{"compound": "bare Cu(111) vs. a-SiO2 (4.1 OH/nm²)", "system": "initial uptake of TaCl5 after the inhibitor (dimethylamino)trimethylsilane (100 Pa; a full layer wherever it stays), p_precursor = 10 Pa", "method": "transition-state theory on r2SCAN+rVV10 (no better than guessing on published processes)", "remark": "this method missed its lab check on sticking probabilities; first steps on ideal surfaces, not a film's selectivity; one patch of a glass that a learned potential made; the slab has a lower form; this approach missed its lab check on selectivity", "log10 of the uptake rate on Cu(111) over that on SiO2 (250 °C)": 13.7}